| formula | case | theory | Pb-H distance [Å] |
|---|---|---|---|
| gaseous PbH⁺ | singlet, cation of: lead monohydride | ωB97X-D3(BJ) | 1.813 |